First-principles data

| compound | symmetry | case | functional | remark | result |
|---|---|---|---|---|---|
| O2 as a molecular interstitial in an amorphous oxide with cation composition Ga:Zn = 1:5 | - | mean over sites beside voids, Fermi level at the conduction band minimum, against O2 gas | HSE | a learned potential made the glass; not checked against measurements, and a related check on crystals missed; without dispersion | formation energy (charge 0) 0.88 eV; formation energy (charge -1) -0.08 eV; formation energy (charge -2) -0.76 eV |
| neutral Sn atom interacting with a neutral Ta atom in vacuum | - | lowest electronic state found, relative to the separate atoms | scalar-relativistic PBE0 | not checked against measurements | interaction energy (0.9 Å apart) 437.8 eV; interaction energy (1 Å apart) 277.0 eV |
| orthorhombic antipolar HfO2 (space group No. 61, Pbca) containing aluminum on 6.25% of its cation sites and charge-balancing oxygen vacancies on 1.56% of its O sites | - | clamped to the polar phase's (001) plane at +1% biaxial strain, in its own lowest orientation, one quasi-random Hf30Al2O63 cell | DFT-LDA | not checked against measurements | theoretical band gap (counting any defect levels) 3.7 eV |
| reaction TiHCl3* + H* → TiCl3* + H2* on Al-terminated γ-TiAl(110) | - | - | r2SCAN+rVV10//rev-vdW-DF2 | this method puts whole depositions too far uphill; the energy of spin polarization is rev-vdW-DF2's; the slab's lower magnetic state isn't used | reaction energy (each species adsorbed separately) 1.24 eV |
| post-reactive complex for MoO2F2 + Al(C2H5)3 → MoO2(C2H5)F + Al(C2H5)2F (ligand exchange, gas phase) | - | singlet | ωB97X-D3(BJ) | - | Mo-F distance (bond that the reaction breaks) 2.27 Å; Mo-F Mayer bond order (bond that the reaction breaks) 0.28; Al-C distance (bond that the reaction breaks) 3.88 Å; Al-C Mayer bond order (bond that the reaction breaks) 0.00; Mo-C distance (bond that the reaction forms) 2.08 Å; Mo-C Mayer bond order (bond that the reaction forms) 1.10 |
| bare Si(100), with buckled dimers (p(2×2)) | - | C atom (in C2H6Al; bonded to 3 H and Al; one of 2 alike) of reacted AlMe3 (split into C2H6Al (on Si) and CH3 (on Si)), coverage 0.85 per nm² | r2SCAN+rVV10 | other products may be lower | bond length C-H 1.09 Å; bond length C-Al 1.96 Å; height above the adsorbate-free surface's top heavy atom 3.2 Å |
| hydroxylated α-Al2O3(1-102), with 4.1 terminal OH and 4.1 bridging OH per nm² | - | surface Al atom (bonded to 5 O; 1.8 Å below the surface's top heavy atom; one of 5 alike) | r2SCAN on r2SCAN+rVV10 geometries | - | Bader charge of Al (ground state) 2.49 e; Bader charge of Al (with the core hole, counting its charge) 2.90 e |
| amorphous Ga2O3 | - | O atom (neighbours Ga at 1.83 Å (which has 4 O), Ga at 1.92 Å (5 O), Ga at 1.99 Å (3 O); 3.23 Å from the defect) at an O vacancy (charge 0; the missing O was bonded to 3 Ga; nearest metals Ga at 1.6 Å, Ga at 1.6 Å, Ga at 3.0 Å, Ga at 3.1 Å and Ga at 3.8 Å) | r2SCAN with half a core hole | such values missed their lab check; a learned potential made the glass | shift of the onset of the O K-edge absorption (relative to the same atom without the defect) -0.72 eV; shift of the centroid of the O K-edge absorption (relative to the same atom without the defect) -0.08 eV |
| dissociative electron capture by gaseous SiCl2(NiPr2) to give SiCl(NiPr2) + Cl⁻ | - | - | r2SCAN-D4//ωB97X-D3(BJ) | not checked against measurements | thermochemical threshold energy at 0 K -0.58 eV |
| gaseous Cu(OH)2 | - | name: dihydroxocopper | ωB97M-V//ωB97X-D3(BJ) | - | change in the anion's energy on relaxing from the neutral's geometry -0.15 eV |
| Ru(0001), with a quarter layer of O in hcp hollows (2×2) | - | N atom (bonded to 2 C and Ti; one of 2 alike) of intact adsorbed Ti(NMe2)4, coverage 0.99 per nm² | RPBE ΔSCF on r2SCAN+rVV10 geometries | its lab check passed, but had no case like this | core-level N 1s binding energy (from the Fermi level, calibrated to one measured line) 398.10 eV |
| the gas-phase reaction Si(NEtMe)(OMe)3 → SiH(OMe)3 + MeN=CHMe | - | - | transition-state theory on r2SCAN-D4//PBE0-D3(BJ) | not checked against measurements | log10 of the high-pressure rate constant in s⁻¹ (200 °C) -18.9; log10 of the high-pressure rate constant in s⁻¹ (300 °C) -13.3; log10 of the high-pressure rate constant in s⁻¹ (400 °C) -9.3 |
| tetragonal TaP | I41md, tetragonal | - | RPBE on rescaled r2SCAN geometries | - | bulk density of states at the Fermi level 0.0364 states/(eV atom) |
| aqueous conversion of [Ce(NO3)(OH)(H2O)6]⁺ (distorted tricapped trigonal prismatic, doublet, ligand bound by 2 O) to [Ce(NO3)(OH)(H2O)4]⁺ (pentagonal bipyramidal, doublet, ligand bound by 2 O) | - | balanced by liquid water; ligand, in any protonation state: nitrate | PBE0-D3(BJ)/SMD//B3LYP-D4 with no outer waters | not checked against measurements | standard Gibbs energy change at 25 °C 0.8 kJ/mol |
| gaseous Mo(C6H6)(CO)⁻ | - | doublet, anion of: (benzene)(carbonyl)molybdenum | ωB97X-D3(BJ) | - | Hirshfeld charge on the Mo atom 0.25 e; Hirshfeld charge on the benzene ligand -0.78 e; Hirshfeld charge on the carbonyl ligand -0.47 e; Hirshfeld spin population on the Mo atom 0.52; Hirshfeld spin population on the benzene ligand 0.06; Hirshfeld spin population on the carbonyl ligand 0.42 |
| methylated amorphous SiO2 (a model of SiOCH), with 2.8 Si-CH3 and 1.4 OH per nm² | - | FC6H4NH2 adsorbed, 1.45 nm² cell | transition-state theory on HSE06-D3(BJ)//r2SCAN+rVV10 | not checked against measurements; one patch of a glass that a learned potential made; the slab may have a lower form | Arrhenius activation energy of molecular desorption (250 °C) 0.94 eV; log10 of the rate constant of molecular desorption in s⁻¹ (150 °C) 6.6; log10 of the rate constant of molecular desorption in s⁻¹ (250 °C) 8.7; log10 of the rate constant of molecular desorption in s⁻¹ (350 °C) 10.2; log10 of the rate constant of molecular desorption in s⁻¹ (450 °C) 11.2 |